Crystal  Space group  System  Functional  Result  observed
MnHfO4  P2/c  -  r2SCAN+U  net magnetic moment 0.00 μB per atom  -
α-eucryptite (LiAlSiO4)  R3  -  PBE0  formation energy -2.94 eV per atom  LiAlSiO4 (eucryptite): formation enthalpy -507.1 kcal/mol (298 K)
monoclinic TlI7  P2/m  -  r2SCAN+rVV10  calculated band gap 0.71 eV  -
monoclinic Cd(OCN)2  C2/m  -  r2SCAN+rVV10  calculated least direct gap 4.49 eV  -
VWO5  P4/n  -  r2SCAN+U  largest atomic moment 0.68 μB; magnetisation 0.00 T; lead of parallel spins over the best other order -9 meV per magnetic atom  -
tetragonal InPaF8  P-4  -  r2SCAN+rVV10  formation energy -3.56 eV per atom  -
monoclinic TlCa(NO2)3  Cm  -  HSE06  volume 16.5 Å³ per atom  -
orthorhombic TiOCl  Pmmn  -  r2SCAN+rVV10  density 3.26 g/cm³; energy above competing phases 6 meV/atom; cohesive energy 5.70 eV/atom  density 3.14 g/cm³ (298 K)
monoclinic ZrMoI2Br4  C2/m  -  r2SCAN+U  volume 35.6 Å³ per atom  -
orthorhombic Ag2MoO4  Fddd  -  PBE  formation energy -1.19 eV per atom  Ag2MoO4 (Fd-3m): formation enthalpy -200.5 kcal/mol (298 K)
rhombohedral LuCoGaO4  R3m  -  r2SCAN+U  largest atomic moment 2.52 μB; magnetisation 0.00 T  -
RbK2FeF6  Fm-3m  start: r²SCAN  DFT (r2SCAN)  band gap of the r2SCAN run from which G0W0 starts 2.72 eV  -
orthorhombic CaFeO3  -  -  r2SCAN+U  density 4.46 g/cm³; states at Fermi level 0.06 per eV per atom  -
orthorhombic LiCu2PS4  Pmn21  -  HSE06  calculated band gap 2.77 eV  -
hexagonal KCu2Te2  P63/mmc  -  r²SCAN  volume 26.4 Å³ per atom  -
2H-ZnSe  -  -  HSE06  calculated least direct gap 2.46 eV  band gap 2.8 eV (wurtzite, 300 K, direct)
monoclinic Cs2Hg2I5Br  C2  -  r²SCAN  volume 47.1 Å³ per atom  -
LiLa2FeO6  R-3  -  HSE06  formation energy -2.54 eV per atom  -
rhombohedral K3BiBr6  R3  -  r2SCAN+rVV10  volume 37.7 Å³ per atom  -
cubic Sc2NiIr  Fm-3m  -  r²SCAN  volume 16.2 Å³ per atom  -
URe3B2  P6/mmm  -  r²SCAN  largest atomic moment 1.71 μB; magnetisation 0.22 T; size of the spin polarisation at Fermi level 2 %; lead of parallel spins over the best other order 11 meV per magnetic atom  -
NaYS2  R-3m  -  r2SCAN+rVV10  density 3.27 g/cm³; energy above competing phases -150 meV/atom; cohesive energy 5.06 eV/atom  -
beta-GaS  -  -  PBE  density 3.33 g/cm³; energy above competing phases -91 meV/atom; cohesive energy 3.50 eV/atom  density 3.86 g/cm³ (298 K)
tetragonal TaIr  P4/mmm  -  PBE  bulk modulus 278 GPa  -